Computed values

In2Al3N4Sb (Imm2) by PET-OMat-S (machine-learned potential) (remark: without LO-TO splitting) → highest optical phonon frequency at Γ 688 1/cm
H2GaCl5 (P1) by SevenNet-l3i5+D3(BJ) (machine-learned potential) (remark: without LO-TO splitting) → highest optical phonon frequency at Γ 2691 1/cm
AuGaTe2 (I-42d) by PET-MAD-S 1.6 (machine-learned potential) (remark: without LO-TO splitting) → highest optical phonon frequency at Γ 197 1/cm
Mg2Cd3S3Te2 (R3m) by PBEsol (remark: without LO-TO splitting) → highest optical phonon frequency at Γ 362 1/cm
Hf4Co2NiPt (Pmm2) by PET-OMat-S (machine-learned potential) (remark: without LO-TO splitting) → highest optical phonon frequency at Γ 210 1/cm
In3PSb2 (P4/mmm) by MACE-MPA-0 (machine-learned potential) (remark: without LO-TO splitting) → highest optical phonon frequency at Γ 110 1/cm
RhCo3Ni2Ga6 (I4/mmm) by MACE-MPA-0 (machine-learned potential) (remark: without LO-TO splitting) → highest optical phonon frequency at Γ 236 1/cm
C14H24N2NiO15P4 (C2/c), at 4 GPa by r²SCAN+rVV10 (remark: without LO-TO splitting) → highest optical phonon frequency at Γ 3488 1/cm